First-principles data

Within r²SCAN, AlCoGd (R-3m) (remark: the magnetic order is undecided) is found to have a net magnetization of 2.03 μB per atom. In the lab, AlCoGd (C14, P63/mmc) shows a saturation moment per atom of 2.33 μB.

Within r2SCAN+U, Al3CrFe4O12 (R3) is found to have a bulk elastic modulus of 231 GPa.

AcNbO4 (I4_1/a) was studied in r²SCAN, where its heat of formation equals -3.42 eV per atom.

AlC2KO6 (R-3c) was studied in r²SCAN, where its density equals 2.72 g/cm3 and its energy of cohesion equals 5.76 eV per atom.

Mn3N2 (I4/mmm) (spin polarisation off) was studied in GGA-PBE, where its atomic volume equals 8.7 Å³/atom.

Within PBEsol+DMFT at 600 K with a fixed double counting, paramagnetic, CaNi5 (P6/mmm) (double counting: fixed, kelvin: 600) is found to have a calculated paramagnetic-phase band gap from dynamical mean-field theory of 0.0 eV, a DMFT mass enhancement 1/Z of 1.9, a γ_DMFT per f.u. of 42.7 mJ/(mol K²), a largest persistent on-site moment along one axis in the paramagnetic DMFT solution of 0.3 μB and a max. local √⟨m_z²⟩ (DMFT) of 1.01 μB.

Within r2SCAN+rVV10, FO10Sb2Ta3 (R3) is found to have a heat of formation of -2.53 eV per atom.

Within r²SCAN, CrPSe3 (C2/m) is found to have a maximum on-site magnetic moment of 3.53 μB, a spontaneous magnetization of 0.00 T, an absolute spin polarisation at the Fermi level of 0.0 % and an energy of the lowest non-ferromagnetic order relative to the ferromagnetic state of -22 meV per magnetic atom.

Within HSE06, MgRb2Si4 (F-43m) is found to have a calculated smallest direct gap of 2.12 eV.

Within HSE06, Cs2Pt (P6_3/mmc) is found to have a calculated Eg of 2.56 eV.

Within r²SCAN, NbCrSi (P-62m) (no spin) is found to have a density of 6.90 g/cm3, an energy of cohesion of 5.31 eV per atom and a total DOS at the Fermi energy of 0.535 per eV per atom. In experiments on NbCrSi (Fe2P type, P-62m), the density is 6.6 g/cm³ (direct density measurement).

Within HSE06, Fe2O3 (C2/m) is found to have a HSE06 band gap of 3.16 eV. Experimentally, Fe2O3 (hematite, R-3c) has a band gap of 2.2 eV (direct).

InMo3Te3 (P6_3/m) was studied in r²SCAN, where its atomic volume equals 26.2 Å³/atom.

Within r²SCAN, KNaO4S (Cc) is found to have a density of 2.42 g/cm3, an energy relative to competing phases of 32 meV atom⁻¹ and an energy of cohesion of 4.30 eV per atom.

BO4W (I4_1/a) was studied in r²SCAN, where its atomic volume equals 7.9 Å³/atom.

La8Se7 (Fm-3m) was studied in r²SCAN, where its density equals 6.13 g/cm3, its energy relative to competing phases equals 31 meV atom⁻¹, its energy of cohesion equals 5.35 eV per atom and its total DOS at the Fermi energy equals 0.73 per eV per atom.